Simulation summary

a Si dangling bond (backed by two O and one Si) near the interface of SiO2 on Si(110), 1.4 Å into the amorphous SiO2 from interface 1, total charge 0, reaction: Si• + H2O → Si-OH + H | HISS (remark: one path at one site in one model; the released atom ends up bonded, not free; an end point may not be fully relaxed; the path dips below its start; not checked against measurements) | reaction energy: -0.52 eV
regular Al-O bond near the interface of Al2O3 on Al0.25Ga0.75N(0001), 1.6 Å into the amorphous Al2O3 from interface 1, the Ga face, (0001), of Al0.25Ga0.75N against Al2O3, total charge 0, reaction: among the atoms of Al-O + HF, a step that breaks O-Al, Al-F, O-H and Al-F and forms O-H, O-Al, Al-F and Al-F | RPBE (remark: one path at one site in one model; not checked against measurements) | reaction energy: 2.25 eV
•Ge≡Ge3 defect near the GeO2/Ge(001) interface, 0.9 Å into the Ge from interface 1, total charge 0, reaction: Ge• + HF → Ge-F + H | HSE06 (remark: one path at one site in one model; not checked against measurements) | reaction energy: 1.84 eV
Ge2Si≡Si• center near the interface of HfO2/SiO2 with Si0.75Ge0.25(001) coherently strained to Si, 0.6 Å into the Si0.75Ge0.25 from interface 4, the lower (001) face of Si0.75Ge0.25 against SiO2, total charge 0, reaction: Si• + H2 → Si-H + H | HISS (remark: one path at one site in one model; the released atom ends up bonded, not free; an end point may not be fully relaxed; the path dips below its end; the same calculation in HSE06 missed its lab check) | reaction energy: 0.67 eV
Si_2O≡Si dangling bond near the interface in Si(001)/SiO2/HfO2, 0.6 Å into the Si from interface 1, the upper (001) face of Si against SiO2, total charge 0, reaction: Si-H + H′2 → Si-H′ + HH′ | r²SCAN+rVV10 (remark: one path at one site in one model; the same calculation in HSE06 missed its lab check) | reaction energy: -0.49 eV
near-interfacial V_O in an amorphous HfO2/SiO2 bilayer, both layers amorphous, 2.0 Å into the amorphous HfO2 from interface 1, total charge 0, reaction: among the atoms of the O vacancy + H2, a step that breaks Hf-H, Hf-O, Hf-H, Hf-O, Hf-O and Hf-H and forms Hf-O, Hf-H, Hf-O, Hf-O, Hf-O, Hf-O, Hf-H, Hf-H and O-Si | HISS (remark: one path at one site in one model; may include a change elsewhere in the stack; the start differs between HSE06 and r2SCAN; not checked against measurements) | reaction energy: -0.26 eV
regular zinc-oxygen bond near the interface of amorphous Al2O3 on amorphous InGaZn4O7, 0.1 Å into the amorphous InGaZn4O7 from interface 2, total charge 0, reaction: Zn-O + H2O → Zn-OH + H-O | HISS (remark: one path at one site in one model; the bonds that change differ from those named; an end point may not be fully relaxed; the path dips below its end; not checked against measurements) | reaction energy: 0.38 eV
V_O near the HfO2/Si(001) interface, 0.3 Å into the amorphous HfO2 from interface 1, the upper (001) face of Si against HfO2, total charge 0, reaction: among the atoms of the O vacancy + H2, a step that breaks Si-H, Si-H and O-Hf and forms Si-H and Si-H | r2SCAN (remark: one path at one site in one model; not checked against measurements) | reaction energy: 0.30 eV
a Si dangling bond (backed by two N and one O) near the interface of Si2N2O on Si(001), 3.5 Å into the amorphous Si2N2O from interface 1, total charge +1, reaction: among the atoms of Si-H + H on an anion, a step that breaks O-H and forms H-H | HSE06 (remark: one path at one site in one model; the H2 is bound to the site; the end is hardly a minimum; not checked against measurements) | reaction energy: 0.66 eV
regular gallium-oxygen bond near the interface of amorphous Al2O3 on amorphous InGaZnO4, 2.3 Å into the amorphous InGaZnO4 from interface 1, total charge 0, reaction: among the atoms of Ga-O + HF, a step that breaks Ga-O and O-H and forms O-H | HSE06 (remark: one path at one site in one model; not checked against measurements) | reaction energy: -0.23 eV
an O vacancy near the interface of amorphous SiO2 on amorphous InGaZnO4, 6.3 Å into the amorphous InGaZnO4 from interface 2, total charge +2, reaction: H in the O vacancy + H on a nearby anion → the vacancy + H2 | r2SCAN (remark: one path at one site in one model; the end is hardly a minimum; the reactants have a lower arrangement; not checked against measurements) | reaction energy: 0.62 eV
a regular Si-O bond near the interface of orthorhombic Hf0.5Zr0.5O2(100) on amorphous SiO2, 0.6 Å into the amorphous SiO2 from interface 1, total charge 0, reaction: among the atoms of Si-O + H2O, a step that breaks Hf-O, Hf-O and O-H and forms Hf-O and O-H | HSE06 (remark: one path at one site in one model; not checked against measurements) | reaction energy: 1.48 eV